DFT results

Formula	Symmetry	Functional	Result
Nb2N3	P-4m2, #115	DFT-PBEsol	Allen–Dynes logarithmic average frequency 33.5 meV; defect-free London length λL 67 nm; coherence length ξ of the defect-free superconductor 86 nm; Fermi-surface variation of the superconducting energy gap Δ 25 %; twice the first moment of the Eliashberg function α²F(ω) 1022 meV²
C15 LaRh2	Fd-3m, #227	DFT-PBEsol	Allen–Dynes logarithmic average frequency 12.5 meV; twice the first moment of the Eliashberg function α²F(ω) 62 meV²